{"compound": "polar orthorhombic Hf₀.₅Zr₀.₅O₂ with Sn substituting for 6.25% of the cations", "system": "(001) film, 0% biaxial strain, one Hf₁₅Zr₁₅Sn₂O₆₄ SQS, lowest-barrier unconstrained switching path found, 32 f.u.", "method": "r2SCAN+rVV10", "transition-state cell volume normalised by the number of cation sites [Å3]": 33.52, "theoretical band gap (at the transition state) [eV]": 4.30}
{"compound": "orthorhombic antipolar ZrO₂ (space group No. 61, Pbca) containing lutetium on 6.25% of its cation sites and charge-balancing oxygen vacancies on 1.56% of its O sites", "system": "lattice-matched to the polar phase's (111) plane under 0% biaxial strain, own minimum-energy orientation, cation disorder from a single Zr₃₀Lu₂O₆₃ SQS", "method": "r2SCAN+rVV10", "V per cation [Å3]": 33.97, "average biaxial film stress σ_f (compressive negative) [GPa]": 0.6}
{"compound": "orthorhombic antipolar Hf₀.₅Zr₀.₅O₂ (space group No. 61, Pbca) containing barium on 6.25% of its cation sites and charge-balancing oxygen vacancies on 3.12% of its O sites", "system": "lattice-matched to the polar phase's (111) plane under +2% biaxial strain, own minimum-energy orientation, cation disorder from a single Hf₁₅Zr₁₅Ba₂O₆₂ SQS", "method": "r2SCAN+rVV10", "V per cation [Å3]": 34.82, "average biaxial film stress σ_f (compressive negative) [GPa]": 6.6}
{"compound": "zincblende Al₀.₆₇Sc₀.₃₃N containing substitutional Si (4.17 at.%, cation basis) and C (4.17 at.%, anion basis)", "system": "relaxed lattice parameters and positions (zero stress), one Al₃₀Sc₁₆Si₂C₂N₄₆ SQS, no configurational averaging", "method": "r2SCAN+rVV10", "V per cation [Å3]": 23.24}